When a surface O atom (bonded to Ga and Zn, and to Ta of the adsorbate; 0.9 Å below the adsorbate-free surface's top heavy atom) beside the adsorbed product of the step O-Ta(NtBu)(NEt2)2* + H2O → O-Ta(NtBu)(NEt2)(OH)* + HNEt2 (earlier: Ta(NtBu)(NEt2)3 binds at O-H and loses NEt2 as HNEt2) on amorphous InGaZnO4 bearing 6.9 OH groups per square nanometer (θ = 0.86 nm⁻²) is calculated with PBEsol ΔSCF on r2SCAN+rVV10 geometries (remark: its lab check passed, but had no case like this; one small patch, and a learned potential made the glass; the surface is metastable, as it has a lower form; the product may have lower forms), the core-level O 1s binding energy (from the vacuum level of the adsorbate-free surface, calibrated to one measured line) is 534.87 eV and the core-level O 1s binding-energy shift (relative to the substrate's own line) is 0.22 eV.
We ran PBEsol ΔSCF on r2SCAN+rVV10 geometries on a surface O atom (bonded to H and Si, and to Hf of the adsorbate; level with the adsorbate-free surface's top heavy atom) beside the adsorbed product of the step O-Hf(NEtMe)3* + H2S → O-Hf(NEtMe)2(SH)* + HNEtMe (earlier: Hf(NEtMe)4 binds at O-H and loses NEtMe as HNEtMe) on silanol-terminated SiO2 (α-cristobalite, (101) face) with 4.9 single ≡Si–OH sites per nm² (θ = 0.61 nm⁻²) (remark: its lab check passed, but had no case like this; the product may have lower forms) and found that its core-level O 1s binding energy (from the vacuum level of the adsorbate-free surface, calibrated to one measured line) is 538.82 eV and its core-level O 1s binding-energy shift (relative to the substrate's own line) is 0.88 eV.
When an O atom (bonded to 1 Mo at 2.01 Å and 2 Hf at 2.03 to 2.05 Å; 2.9 Å from the defect's centre; 1.9 Å into the monoclinic HfO2(010) from the electrode's outer plane) at N on O's site (1.7 Å into the monoclinic HfO2(010) from the electrode's outer plane) in a stack of monoclinic HfO2(010) film with Mo(110) top and bottom electrodes and 5.6 × 10¹⁴ cm⁻² of extra oxygen is calculated with LAK ΔSCF on r2SCAN geometries (remark: atoms' shifts narrowly missed their lab check; one small model of the interface; the oxide's binding energies are probably too high), the core-level O 1s binding energy (from the Fermi level, calibrated to one measured line) is 529.84 eV.
We ran r2SCAN ΔSCF on r2SCAN+rVV10 geometries on a surface O atom (bonded to 2 Sn, and to Zn of the adsorbate; 0.7 Å below the adsorbate-free surface's top heavy atom) beside the adsorbed product of the step O-ZnEt* + H2O → O-Zn(OH)* + C2H6 (earlier: ZnEt2 binds at O-H and loses Et as C2H6) on hydroxylated rutile SnO2(110), with 4.7 terminal OH and 4.7 bridging OH per nm² (coverage 0.78 per nm²) (remark: its lab check passed, but had no case like this; the product may have lower forms) and found that its core-level O 1s binding energy (from the vacuum level of the adsorbate-free surface, calibrated to one measured line) is 536.14 eV, its core-level O 1s binding-energy shift (relative to the substrate's own line) is 0.14 eV, its initial-state part of the O 1s shift (relative to the substrate's own line) is 0.00 eV and its final-state (screening) part of the O 1s shift (relative to the substrate's own line) is 0.14 eV.
We ran r2SCAN ΔSCF on r2SCAN+rVV10 geometries on a surface O atom (bonded to 2 Hf, and to Hf of the adsorbate; 0.1 Å above the adsorbate-free surface's top heavy atom) beside intact adsorbed HfCl4 on bare monoclinic-phase HfO2 (001) substrate (θ = 0.95 nm⁻²) (remark: its lab check passed, but had no case like this; the surface is metastable, as it has a lower form; partly dissociated, with a bond stretched by over 18%; a bond of the surface opens) and found that its core-level O 1s binding energy (from the vacuum level of the adsorbate-free surface, calibrated to one measured line) is 535.59 eV, its core-level O 1s binding-energy shift (relative to the substrate's own line) is -0.45 eV, its initial-state part of the O 1s shift (relative to the substrate's own line) is -0.43 eV and its final-state (screening) part of the O 1s shift (relative to the substrate's own line) is -0.02 eV.
When a surface O atom (bonded to Ga, and to C of the adsorbate; 0.1 Å below the adsorbate-free surface's top heavy atom) beside reacted hexafluorobutadiene (split into F (on Ga) and C4F5 (on Ga and O)) on clean (010) surface of β-Ga2O3 (θ = 0.73 nm⁻²) is calculated with PBEsol ΔSCF on r2SCAN+rVV10 geometries (remark: its lab check passed, but had no case like this; the surface is metastable, as it has a lower form; other products may be lower), the core-level O 1s binding energy (from the vacuum level of the adsorbate-free surface, calibrated to one measured line) is 538.55 eV and the core-level O 1s binding-energy shift (relative to the substrate's own line) is 2.13 eV.
When an O atom (bonded to Mo, and to La of the surface; one of 2 alike) of intact adsorbed MoO2Cl2 on pristine (0001) facet of hexagonal-phase La2O3 (θ = 0.83 nm⁻²) is calculated with HSE06 ΔSCF on r2SCAN+rVV10 geometries (remark: its lab check passed, but had no case like this; a little less sure, as it converged slowly), the core-level O 1s binding energy (from the vacuum level of the adsorbate-free surface, calibrated to one measured line) is 535.52 eV.
When an O atom (bonded to H and C, and to Ta of the surface) of intact adsorbed acetylacetone (enol) on bare Ta(110) (coverage 0.81 per nm²) is calculated with PBEsol ΔSCF on r2SCAN+rVV10 geometries (remark: its lab check passed, but had no case like this), the core-level O 1s binding energy (from the Fermi level, calibrated to one measured line) is 533.67 eV.
When a surface O atom (bonded to Si, and to Hf of the adsorbate; 0.2 Å above the adsorbate-free surface's top heavy atom) beside reacted HfCp(NMe2)3 (turned into C11H24HfN3 (with H from the slab, on O)) on β-Si3N4(0001) (6.0 OH/nm², 6.0 NH/nm²) (θ = 0.67 nm⁻²) is calculated with HSE06 ΔSCF on r2SCAN+rVV10 geometries (remark: its lab check passed, but had no case like this; the surface is metastable, as it has a lower form; other products may be lower), the core-level O 1s binding energy (from the vacuum level of the adsorbate-free surface, calibrated to one measured line) is 535.47 eV.
We ran LAK ΔSCF on r2SCAN geometries on an O atom (bonded to 3 Al at 1.76 to 2.01 Å; 3.5 Å from the defect's centre; 3.5 Å into the amorphous Al2O3 from the electrode's outer plane) at La on Al's site (2.4 Å into the amorphous Al2O3 from the electrode's outer plane) in a stack of Mo(110)/amorphous Al2O3/Mo(110) with an excess of 6.2 O atoms nm⁻² (remark: atoms' shifts narrowly missed their lab check; one small model of the interface; the stack has a lower, rebuilt form; the oxide's binding energies are probably too high) and found that its core-level O 1s binding energy (from the Fermi level, calibrated to one measured line) is 531.91 eV.
When a surface O atom (bonded to Ge, and to Zn of the adsorbate; level with the adsorbate-free surface's top heavy atom) beside the adsorbed product of the step O-H* + ZnEt2 → O-ZnEt* + C2H6 on Ge(100)-(2×1):H,OH with one of each on every dimer and all OH along the same edge of the row (θ = 0.78 nm⁻²) is calculated with PBEsol ΔSCF on r2SCAN+rVV10 geometries (remark: its lab check passed, but had no case like this; the product may have lower forms), the core-level O 1s binding energy (from the vacuum level of the adsorbate-free surface, calibrated to one measured line) is 534.43 eV.
When an O atom (in C3H5O2; bonded to C, and to Zr of the surface; one of 2 alike) of reacted EtCOOH (split into C3H5O2 (on Zr) and H (on O)) on bare monoclinic-phase ZrO2 (-111) substrate (θ = 0.75 nm⁻²) is calculated with HSE06 ΔSCF on r2SCAN+rVV10 geometries (remark: its lab check passed, but had no case like this; other products may be lower), the core-level O 1s binding energy (from the vacuum level of the adsorbate-free surface, calibrated to one measured line) is 536.91 eV and the core-level O 1s binding-energy shift (relative to the substrate's own line) is 1.73 eV.